Calculations on magnesium at the aluminum position in RhAl (rhodium aluminide) in No. 221 with r2SCAN + defect scattering theory (remark: not checked against measurements) yield a dρ_0/dc (c → 0) of 0.738 μΩ cm per at.%. With LAK + defect scattering theory, we obtain for silver at the scandium position in Al$_3$Sc (scandium trialuminide) in No. 221 (remark: not checked against measurements) a dρ_0/dc (c → 0) of 18.7 μΩ cm per at.%.